First-principles data

With HSE06-D3//r²SCAN+rVV10, we obtain for MeOH adsorbed on α-cristobalite SiO2(101) with 4.9 Si-CH3 per nm² (not dissociated, surface concentration 0.61E14 cm-2) (remark: not checked against measurements) an adsorption energy (negative if bound) of -0.35 eV.
With r²SCAN+rVV10//rev-vdW-DF2, we obtain for H2 on Zn-precovered Ir(111) (15.5 Zn/nm²) (surface cell area 1.03 nm²) (remark: the same calculation in rev-vdW-DF2 missed its lab check on clean surfaces) an adsorption energy (negative if bound) of -0.03 eV and a change in adsorption energy from the clean surface (positive if weaker) of 0.03 eV.
With r²SCAN+rVV10, we obtain for H2O/β-Si3N4(10-10) (clean surface) (not dissociated, surface concentration 0.76E14 cm-2) (remark: not checked against measurements) an adsorption energy (negative if bound) of -1.50 eV.
Calculations on SiH3I adsorbed on Si-terminated NbSi2(10-12) with r²SCAN+rVV10//rev-vdW-DF2 (remark: the same calculation in rev-vdW-DF2 missed its lab check; some starts fell apart, so it may be short-lived) yield an adsorption energy (negative if bound) of -0.53 eV and a formation energy (against SiH4(g), HI(g) and H2(g)) of -1.22 eV.
Calculations on adsorbed Mo(C6H6)2 on clean Cu2O(111) (not dissociated, surface concentration 0.81E14 cm-2) with r²SCAN+rVV10 (remark: not checked against measurements; at best metastable, as a reacted form is lower in r2SCAN+rVV10) yield an adsorption energy (negative if bound) of -1.37 eV.
With rev-vdW-DF2, we obtain for AlI on Al/Ni-terminated NiAl(110) (remark: this method missed its lab check) an adsorption energy (negative if bound) of -2.42 eV and a formation energy (against Al(s), HI(g) and H2(g)) of -1.93 eV.
With optB88-vdW//rev-vdW-DF2, we obtain for Al(C2H5)3/θ-CuAl2(001) (Al termination, Cu precoverage 21.9 nm⁻²) (surface cell area 1.46 nm²) (remark: the same calculation in rev-vdW-DF2 missed its lab check on clean surfaces; the surface itself rearranges; the layer rearranges into a lower form than its reference; an adsorbed state may be short-lived; the layer has a lower arrangement that the search missed; the layer is metastable) an adsorption energy (negative if bound) of -1.87 eV and a change in adsorption energy from the clean surface (positive if weaker) of -0.58 eV.
Calculations on MoOCl4 on amorphous HfO2 with 6.7 OH/nm² (not dissociated, surface concentration 0.84E14 cm-2) with RPA+rSE@PBEsol//r²SCAN+rVV10 (remark: not checked against measurements; one small patch, and a learned potential made the glass; at best metastable, as a reacted form is lower in r2SCAN+rVV10; a bond of the surface opens) yield an adsorption energy (negative if bound) of -2.21 eV.
With RPBE, we obtain for atomic I adsorbed on clean Cu(111) (adsorbate surface density 1.14 × 10¹⁸ m⁻²) (remark: the same calculation in r2SCAN+rVV10 missed its lab check) an adsorption energy (negative if bound) of -2.32 eV and an adsorption energy (against half a free I2 molecule) of -1.32 eV.
With r²SCAN+rVV10, we obtain for CH4 on a Si(100)-(2×1) slab whose dimers each hold one NH2 and one H, with all NH2 on the same side of the row (not dissociated, surface concentration 0.85E14 cm-2) (remark: not checked against measurements) an adsorption energy (negative if bound) of -0.13 eV.
With rev-vdW-DF2, we obtain for PtF2* on Si-terminated PtSi(011) (setting with b < a < c) (remark: this method missed its lab check; some starts fell apart, so it may be short-lived) an adsorption energy (negative if bound) of -3.46 eV and a formation energy (against Pt(s), HF(g) and H2(g)) of 1.12 eV.
With optB88-vdW//rev-vdW-DF2, we obtain for Si-terminated IrSi(011) with adsorbed cyclo[C(CH2CH3)CH2CH2CH2CH] (axes b < a < c) (remark: the same calculation in rev-vdW-DF2 missed its lab check) an adsorption energy (negative if bound) of -1.30 eV and a formation energy (against CH4(g) and H2(g)) of 4.57 eV.